Calculations on LuFeGe₂ in Cmcm (-4.5% biaxial strain in the (001) plane, other dimensions held) with HSE06 hybrid DFT yield a theoretical band gap of 0.0 eV. With rVV10, we obtain for YPdAl₅ in P4/mmm a theoretical band gap of 0.0 eV. With TM, we obtain for SbP in C2/m a theoretical band gap of 0.0 eV. With HSE06 hybrid DFT, we obtain for Na₃NpO₄ in Fmmm a theoretical band gap of 0.2 eV. With r2SCAN meta-GGA, we obtain for Pd8Se7S in P1 a theoretical band gap of 0.0 eV. Calculations on Ta5WNb6 in Immm with HSEsol yield a theoretical band gap of 0.0 eV. With HSE06 hybrid DFT, we obtain for CaMgZn2Se4 in Imm2 (remark: doubtful: a label or description may not fit the structure that was computed) a theoretical band gap of 2.7 eV. Calculations on Pt₃Au in Cmmm with WC yield a theoretical band gap of 0.0 eV. With PBEsol+D3(BJ), we obtain for C₄H₉PO₄Se in Pc (at 2 GPa) a theoretical band gap of 3.3 eV. With BEEF-vdW, we obtain for BaNiCl₆ in R3̄m a theoretical band gap of 0.2 eV. Calculations on NbS in P6̄m2 with WC yield a theoretical band gap of 0.0 eV. Calculations on CN6O in Pnma (at 2 GPa) with r2SCANh yield a theoretical band gap of 4.5 eV. With HSE06 hybrid DFT, we obtain for CrPd2Ag in P4/mmm (at 8 GPa) a theoretical band gap of 0.0 eV. Calculations on ZnSiCl₆ in R3̄ (on the lattice of CdSiCl6) with GW (G0W0@r2SCAN) yield a theoretical band gap of 4.2 eV. Calculations on PS₃F in Pc with r2SCANh yield a theoretical band gap of 3.2 eV. Calculations on Cs₂LiYI₆ in Fm3̄m (-1% uniaxial strain along [110]) with r2SCAN meta-GGA yield a theoretical band gap of 3.4 eV.